| Crystal | Symmetry | Case | Method | Isomer shift against CaSnO3 or SnO2 (Sn) [mm/s] | Quadrupole splitting (Sn) [mm/s] |
|---|---|---|---|---|---|
| tetragonal FePd₆Sn | P4/mmm, #123 | Mössbauer hyperfine parameters of 119Sn | r2SCAN | 1.64 | 0.02 |